## tetragonal Sr3MnSnO7 (I4mm)
r²SCAN+U results
formation enthalpy: -2.6 eV atom⁻¹

## tetragonal Zn2NCl (P-4m2)
r2SCAN meta-GGA results
formation enthalpy: -0.6 eV atom⁻¹

## NaBaN (P-62m)
r2SCAN meta-GGA results
formation enthalpy: -0.2 eV atom⁻¹

## orthorhombic LuTaO4 (Cmcm)
DFT (PBE) results
formation enthalpy: -3.1 eV atom⁻¹

## rhombohedral NiSiF6 (R-3)
DFT (PBE) results
formation enthalpy: -2.6 eV atom⁻¹

## trigonal BaCd2Sb2 (P-3m1)
r²SCANh results
formation enthalpy: -0.7 eV atom⁻¹

## alpha-Al2O3 (R-3c)
r²SCAN+U results
formation enthalpy: -3.4 eV atom⁻¹
experiment: formation enthalpy = -399 kcal/mol (α, 298 K)

## orthorhombic LiCaIr4B4 (F222)
r2SCAN meta-GGA results
formation enthalpy: -0.6 eV atom⁻¹